- indium gallium zinc oxide InGaZnO4 [P2/m], Zn antisite on the Ga site, ordered cation arrangement, net magnetization 2 μB (q = +1), 1 μB (q = 0), local-minimum rather than ground-state structure for q = +1: r2SCAN + one-dimensional multiphonon theory with HSE06 coupling (remark: one charge would lose its carrier to a band; depends on the cell's size; near or past the s-wave limit, so it only shows fast capture; such values missed their lab check badly, and real capture can be far faster) direct multiphonon hole capture cross-section at room temperature, charge state 0 7.5e-18 cm²
- β-Ga2O3 [C2/m], Cr on Ga's site, on the Ga site with 4 O neighbours at a mean 1.84 Å, net spin 1 μB at charge +2 and 2 μB at charge +1, in a metastable form at charge +1: HSE06 + one-dimensional multiphonon theory (remark: other routes probably dominate; such values missed their lab check badly, and real capture can be far faster) direct multiphonon electron capture cross-section at room temperature, charge state +2 5.3e-24 cm², direct multiphonon electron capture cross-section at 150 K, charge state +2 1.2e-24 cm², direct multiphonon electron capture cross-section at 450 K, charge state +2 4.1e-23 cm², C_n (300 K, direct multiphonon capture, defect charge q = +2 before capture) 1.2e-16 cm³/s, thermal activation energy of σ_n near 300 K, electron capture at q = +2 0.11 eV
- monoclinic ZrO2 [P21/c], interstitial H, spin state with total moment 1 μB for defect charge 0 and 0 μB for defect charge -1, metastable form of the defect at charge 0: r2SCAN + one-dimensional multiphonon theory with HSE06 coupling (remark: one charge is never the lowest (negative U); the host also self-traps holes; from an extrapolated curve; other routes probably dominate; near or past the s-wave limit, so it only shows fast capture; depends on where the coupling is taken; such values missed their lab check badly, and real capture can be far faster) direct multiphonon hole capture cross-section at room temperature, charge state -1 6.6e-14 cm²
- alpha-Al2O3 [R-3c], Ca on Al's site, net spin 1 μB at charge 0 and 0 μB at charge -1: HISS + one-dimensional multiphonon theory with HSE06 coupling (remark: the carrier changes its orbital on the way; from an extrapolated curve; near or past the s-wave limit, so it only shows fast capture; such values missed their lab check badly, and real capture can be far faster) direct multiphonon hole capture cross-section at room temperature, charge state -1 1.3e-13 cm²
- monoclinic HfO2 [P21/c], P-on-O substitution, O site type: 4 × Hf at mean 2.20 Å, spin polarization 0 μB at q = +3 and 1 μB at q = +2, metastable minimum used for q = +2: HSE06 + one-dimensional multiphonon theory (remark: it has rearranged away from the named sites; one charge is never the lowest (negative U); the carrier changes its orbital on the way; from an extrapolated curve; near or past the s-wave limit, so it only shows fast capture; such values missed their lab check badly, and real capture can be far faster) direct multiphonon electron capture cross-section at room temperature, charge state +3 3.3e-13 cm², direct multiphonon electron capture cross-section at 150 K, charge state +3 6.7e-13 cm², direct multiphonon electron capture cross-section at 450 K, charge state +3 2.1e-13 cm², C_n (300 K, direct multiphonon capture, defect charge q = +3 before capture) 3.1e-06 cm³/s, thermal activation energy of σ_n near 300 K, electron capture at q = +3 -0.03 eV
- zinc-blende Si0.5Ge0.5, vacancy on the Si sublattice neighboring interstitial F, alloy with ordered site occupancy, spin-only moment 1 μ_B at charge state 0, 2 μ_B at charge state -1: HSE06 + one-dimensional multiphonon theory (remark: the same atoms are lower as another defect; the spin is unsure; from an extrapolated curve; other routes probably dominate; such values missed their lab check badly, and real capture can be far faster) direct multiphonon electron capture cross-section at room temperature, charge state 0 1.1e-17 cm², direct multiphonon electron capture cross-section at 150 K, charge state 0 1.3e-19 cm², direct multiphonon electron capture cross-section at 450 K, charge state 0 6.9e-17 cm², C_n (300 K, direct multiphonon capture, defect charge q = 0 before capture) 2.2e-10 cm³/s, thermal activation energy of σ_n near 300 K, electron capture at q = 0 0.14 eV, direct multiphonon hole capture cross-section at room temperature, charge state -1 1.7e-20 cm²
- gallium nitride GaN, W-on-Ga substitution, overall spin moment 0 μB when the defect charge is +3, 1 μB when it is +2: HSE06 + one-dimensional multiphonon theory (remark: other routes probably dominate; the repulsion is overstated; such values missed their lab check badly, and real capture can be far faster) direct multiphonon hole capture cross-section at room temperature, charge state +2 1.8e-23 cm², direct multiphonon hole capture cross-section at 450 K, charge state +2 1.6e-22 cm², direct multiphonon hole capture coefficient at room temperature for the defect in charge state +2 1.8e-16 cm³/s, E_a(σ_p) near 300 K, q = +2 before capture 0.14 eV
- beta-Si3N4 [P63/m], S-on-N substitution, N site type: 3 × Si at mean 1.74 Å, spin polarization 1 μB at q = -2 and 0 μB at q = -3, metastable minimum used for q = -2: HSE06 + one-dimensional multiphonon theory (remark: it has rearranged away from the named sites; one charge is never the lowest (negative U); the repulsion is overstated; depends on where the coupling is taken; such values missed their lab check badly, and real capture can be far faster) direct multiphonon electron capture cross-section at room temperature, charge state -2 9.1e-19 cm², direct multiphonon electron capture cross-section at 150 K, charge state -2 2.6e-20 cm², direct multiphonon electron capture cross-section at 450 K, charge state -2 4.8e-18 cm², C_n (300 K, direct multiphonon capture, defect charge q = -2 before capture) 1.3e-11 cm³/s, thermal activation energy of σ_n near 300 K, electron capture at q = -2 0.12 eV
- 4H-SiC, Ca-on-Si substitution, quasi-cubic Si site, spin moment 1 μB in charge state -1 and 0 μB in charge state -2: r2SCAN + one-dimensional multiphonon theory with HSE06 coupling (remark: other routes probably dominate; such values missed their lab check badly, and real capture can be far faster) direct multiphonon electron capture cross-section at room temperature, charge state -1 2.5e-21 cm²
- cubic In2O3, Ga-on-In substitution, In site, CN = 6 (O), d_avg = 2.18 Å, M = 1 μB (q = +1), 0 μB (q = 0): HISS + one-dimensional multiphonon theory with HSE06 coupling (remark: the host also self-traps holes; from an extrapolated curve; such values missed their lab check badly, and real capture can be far faster) direct multiphonon hole capture cross-section at room temperature, charge state 0 9.1e-16 cm²
- indium phosphide InP, Ga-on-P substitution, overall spin moment 3 μB when the defect charge is +1, 2 μB when it is 0: r2SCAN + one-dimensional multiphonon theory with HSE06 coupling (remark: the same atoms are lower as another defect; the spin is unsure; from an extrapolated curve; other routes probably dominate; such values missed their lab check badly, and real capture can be far faster) direct multiphonon electron capture cross-section at room temperature, charge state +1 3.2e-20 cm²
- A-type La2O3, Mn-on-La substitution, overall spin moment 2 μB when the defect charge is +2, 3 μB when it is +1: DD-r2SCAN + one-dimensional multiphonon theory with HSE06 coupling (remark: one charge is never the lowest (negative U); the host also self-traps holes; from an extrapolated curve; such values missed their lab check badly, and real capture can be far faster) direct multiphonon hole capture cross-section at room temperature, charge state +1 2.6e-17 cm²
- α-quartz SiO2 [P3221], interstitial Si, net spin 0 μB at charge +2 and 1 μB at charge +1, in a metastable form at charge +1: HISS + one-dimensional multiphonon theory with HSE06 coupling (remark: one vibration describes it poorly; from an extrapolated curve; other routes probably dominate; depends on where the coupling is taken; such values missed their lab check badly, and real capture can be far faster) direct multiphonon electron capture cross-section at room temperature, charge state +2 8e-17 cm²
- wurtzite AlN [P63mc], Zn on Al's site, net spin 1 μB at charge 0 and 0 μB at charge -1: HISS + one-dimensional multiphonon theory with HSE06 coupling (remark: from an extrapolated curve; near or past the s-wave limit, so it only shows fast capture; such values missed their lab check badly, and real capture can be far faster) direct multiphonon hole capture cross-section at room temperature, charge state -1 2.5e-13 cm²
- HfZrO4 [Pc], vacancy of Zr, net spin 1 μB at charge -3 and 0 μB at charge -4, in a metastable form at charge -4: HSE06 + one-dimensional multiphonon theory (remark: one charge is never the lowest (negative U); the carrier changes its orbital on the way; the host also self-traps holes; from an extrapolated curve; near or past the s-wave limit, so it only shows fast capture; depends on where the coupling is taken; such values missed their lab check badly, and real capture can be far faster) direct multiphonon hole capture cross-section at room temperature, charge state -4 9.4e-14 cm², direct multiphonon hole capture cross-section at 150 K, charge state -4 1.7e-13 cm², direct multiphonon hole capture cross-section at 450 K, charge state -4 6.4e-14 cm², direct multiphonon hole capture coefficient at room temperature for the defect in charge state -4 7e-07 cm³/s, E_a(σ_p) near 300 K, q = -4 before capture -0.02 eV
- Si, substitutional Tl, overall spin moment 1 μB when the defect charge is 0, 0 μB when it is -1: DD-r2SCAN + one-dimensional multiphonon theory with HSE06 coupling (remark: from an extrapolated curve; other routes probably dominate; near or past the s-wave limit, so it only shows fast capture; such values missed their lab check badly, and real capture can be far faster) direct multiphonon hole capture cross-section at room temperature, charge state -1 7.8e-15 cm²
- magnesium oxide MgO, P-on-O substitution, overall spin moment 0 μB when the defect charge is +3, 1 μB when it is +2: HISS + one-dimensional multiphonon theory with HSE06 coupling (remark: it has rearranged away from the named sites; a lower electronic state was found; one charge is never the lowest (negative U); the carrier changes its orbital on the way; one vibration describes it poorly; from an extrapolated curve; other routes probably dominate; such values missed their lab check badly, and real capture can be far faster) direct multiphonon electron capture cross-section at room temperature, charge state +3 6.1e-18 cm²
- gallium arsenide GaAs, As antisite on the Ga site, overall spin moment 1 μB when the defect charge is +1, 0 μB when it is 0: r2SCAN + one-dimensional multiphonon theory with HSE06 coupling (remark: this level is far from its measurements; other routes probably dominate; such values missed their lab check badly, and real capture can be far faster) direct multiphonon electron capture cross-section at room temperature, charge state +1 1.1e-15 cm², direct multiphonon hole capture cross-section at room temperature, charge state 0 1.3e-23 cm²
- zinc oxide ZnO, vacancy on the O sublattice neighboring interstitial H, spin state with total moment 1 μB for defect charge +2 and 0 μB for defect charge +1, metastable form of the defect at charge +1: DD-r2SCAN + one-dimensional multiphonon theory with HSE06 coupling (remark: one charge is never the lowest (negative U); the pair isn't bound at some charges; from an extrapolated curve; other routes probably dominate; such values missed their lab check badly, and real capture can be far faster) direct multiphonon hole capture cross-section at room temperature, charge state +1 2.7e-20 cm²